Computed values

Formula; Case; Functional; Remark; Thermochemical threshold energy at 0 K [eV]
loss of a neutral Mo atom on electron ionization of gaseous Mo(NH2) to leave NH2⁺ and 2 free electrons; -; r2SCAN-D4//ωB97X-D3(BJ); "not checked against measurements; a structure keeps a stray imaginary mode"; 13.68
gas-phase dissociative ionization e⁻ + Ir(MeCp)(C4H6) → Ir(C4H6) + MeCp⁺ + 2 e⁻; ligand: butadiene; r2SCAN-D4//ωB97X-D3(BJ); "not checked against measurements; a ground state's spin is unsure"; 13.04